With harmonic transition-state theory on RPBE//rev-vdW-DF2, we obtain for the reaction MoH(Cp)* → MoH* + (Cp)* on Si-terminated tetragonal MoSi2(112) (remark: the surface itself rearranges; no saddle, and the path may rise further) a log10 of the backward rate constant in site⁻¹ s⁻¹ at 300 °C and unit coverages of 13.1. With harmonic transition-state theory on optB88-vdW//rev-vdW-DF2, we obtain for the reaction AlH2I* → AlHI* + H* on Mo(110) (remark: the same calculation in rev-vdW-DF2 missed its lab check on barriers; an adsorbate has partly split) a log10 of the backward rate constant in site⁻¹ s⁻¹ at 300 °C and unit coverages of 12.7. With harmonic transition-state theory on rev-vdW-DF2, we obtain for the reaction N(CH3)2* → CH3NCH2* + H* on Sc/Si-terminated ScSi(010) (axes c < a < b) (remark: this method missed its lab check on barriers; the program warned about an electronic state) a log10 of the backward rate constant in site⁻¹ s⁻¹ at 300 °C and unit coverages of 6.4. Calculations on the H-transfer step from adsorbed H₂O₂ to the Rh(111) surface, H₂O₂* → OOH* + H* with harmonic transition-state theory on RPBE//rev-vdW-DF2 (remark: a bond is so stretched that an adsorbate may be little more than its pieces; only an estimate, as no saddle converged; further bonds break past the saddle) yield a log10 of the backward rate constant in site⁻¹ s⁻¹ at 300 °C and unit coverages of 4.9. Calculations on the reaction Mo((CH3)3CNH)((CH3)3CN)(NH)* + H* → Mo((CH3)3CN)(NH)* + (CH3)3CNH2* on Mo/N-terminated β-Mo2N(001) with harmonic transition-state theory on r2SCAN+rVV10//rev-vdW-DF2 (remark: the same calculation in rev-vdW-DF2 missed its lab check on barriers; the program warned about an electronic state) yield a log10 of the backward rate constant in site⁻¹ s⁻¹ at 300 °C and unit coverages of -1.2. Calculations on the Br-transfer step from adsorbed WO₂Br₂ to the W(110) surface, WO₂Br₂* → WO₂Br* + Br* with harmonic transition-state theory on rev-vdW-DF2 (remark: this method missed its lab check on barriers) yield a log10 of the backward rate constant in site⁻¹ s⁻¹ at 300 °C and unit coverages of 7.4 and a log10 of the reaction probability per incident gas molecule at 300 °C of 0.0. Calculations on the reaction SiClI2* → SiI2* + Cl* on Si-terminated tetragonal WSi2(112) with harmonic transition-state theory on r2SCAN+rVV10//rev-vdW-DF2 (remark: the same calculation in rev-vdW-DF2 missed its lab check on barriers; a pose with a barely broken bond is lower; no saddle was found on the path) yield a log10 of the backward rate constant in site⁻¹ s⁻¹ at 300 °C and unit coverages of 6.2. Calculations on the Langmuir–Hinshelwood step Al(CH₃CH(CH₂)CH₃)2* + TaCl₅* → Al(CH₃CH(CH₂)CH₃)2Cl* + TaCl₄* on the Al-terminated Al₃Ta(110) slab with harmonic transition-state theory on RPBE//rev-vdW-DF2 (remark: a pose with a barely broken bond is lower; the program warned about an electronic state) yield a log10 of the backward rate constant in site⁻¹ s⁻¹ at 300 °C and unit coverages of -1.7.